Computed values

crystal, case, method, remark, result
CH3CH2CH2CH3 adsorbed on Co/Si-terminated CoSi2(110), -, detailed balance with unit sticking on r2SCAN+rVV10//rev-vdW-DF2, the same calculation in rev-vdW-DF2 missed its lab check on binding energies, log10(k_des/s⁻¹) at 200 °C 10.6; log10(k_des/s⁻¹) at 300 °C 11.4; log10(k_des/s⁻¹) at 400 °C 12.0
Ru(acac)2(CO)2 adsorbed on Al/Ru-terminated RuAl(110), acac: acetylacetonate, detailed balance with unit sticking on optB88-vdW//rev-vdW-DF2, the same calculation in rev-vdW-DF2 missed its lab check on binding energies, log10(k_des/s⁻¹) at 200 °C -10.6; log10(k_des/s⁻¹) at 300 °C -4.9; log10(k_des/s⁻¹) at 400 °C -0.9
AlH2(iPr-amd) adsorbed on Al-terminated NiAl(100), "iPr-amd: N,N'-diisopropylacetamidinate", detailed balance with unit sticking on optB88-vdW//rev-vdW-DF2, "the same calculation in rev-vdW-DF2 missed its lab check on binding energies; some starts fell apart, so it may be short-lived", log10(k_des/s⁻¹) at 200 °C -12.5; log10(k_des/s⁻¹) at 300 °C -6.7; log10(k_des/s⁻¹) at 400 °C -2.6
HCN adsorbed on Al/Cu-terminated θ-CuAl2(101), -, detailed balance with unit sticking on RPBE//rev-vdW-DF2, the same calculation in rev-vdW-DF2 missed its lab check on binding energies, log10(k_des/s⁻¹) at 200 °C 10.8; log10(k_des/s⁻¹) at 300 °C 11.9; log10(k_des/s⁻¹) at 400 °C 12.7
SiCl4/Ni(111), -, detailed balance with unit sticking on r2SCAN+rVV10//rev-vdW-DF2, the same calculation in rev-vdW-DF2 missed its lab check on binding energies, log10(k_des/s⁻¹) at 200 °C 10.2; log10(k_des/s⁻¹) at 300 °C 11.1; log10(k_des/s⁻¹) at 400 °C 11.6
SiH(CH3)3/Pt(111), -, detailed balance with unit sticking on optB88-vdW//rev-vdW-DF2, the same calculation in rev-vdW-DF2 missed its lab check on binding energies, log10(k_des/s⁻¹) at 200 °C 8.7; log10(k_des/s⁻¹) at 300 °C 9.8; log10(k_des/s⁻¹) at 400 °C 10.6
SiBrI3 adsorbed on tetragonal MoSi2(110) with mixed Mo/Si termination, -, detailed balance with unit sticking on rev-vdW-DF2, this method missed its lab check on binding energies, log10(k_des/s⁻¹) at 200 °C -15.7; log10(k_des/s⁻¹) at 300 °C -9.9; log10(k_des/s⁻¹) at 400 °C -6.0
Al(C2H5)2Cl on the Al-terminated (110) surface of Al3Ta, -, detailed balance with unit sticking on optB88-vdW//rev-vdW-DF2, "the same calculation in rev-vdW-DF2 missed its lab check on binding energies; some starts fell apart, so it may be short-lived", log10(k_des/s⁻¹) at 200 °C 0.7
Al(N(CH3)2)2(MeCp) adsorbed on Al-terminated D023-ZrAl3(110), -, detailed balance with unit sticking on optB88-vdW//rev-vdW-DF2, the same calculation in rev-vdW-DF2 missed its lab check on binding energies, log10(k_des/s⁻¹) at 200 °C -10.9; log10(k_des/s⁻¹) at 300 °C -5.3; log10(k_des/s⁻¹) at 400 °C -1.4
Mo(C6H6)2/Mo(321), -, detailed balance with unit sticking on rev-vdW-DF2, "this method missed its lab check on binding energies; an adsorbate's ring lies on the surface, and has nearly left its metal", log10(k_des/s⁻¹) at 200 °C -40.6; log10(k_des/s⁻¹) at 300 °C -30.6; log10(k_des/s⁻¹) at 400 °C -23.5
CH3C(CH2)NH2 on η2-CuAl(001) with mixed Al/Cu termination (cell axes ordered b < c < a), -, detailed balance with unit sticking on r2SCAN+rVV10//rev-vdW-DF2, the same calculation in rev-vdW-DF2 missed its lab check on binding energies, log10(k_des/s⁻¹) at 200 °C -2.5; log10(k_des/s⁻¹) at 300 °C 1.2; log10(k_des/s⁻¹) at 400 °C 3.8